Computed values

Within DFT (PBEsol), Ti3Si (space group Pm-3n) is found to have a lowest optical phonon at the zone centre (negative if imaginary) of 170.4 cm⁻¹.